{"compound": "trigonal H2Mg5O6", "space_group": "P-3m1", "method": "r²SCAN+rVV10", "magnetic moment [μB per atom]": 0.00}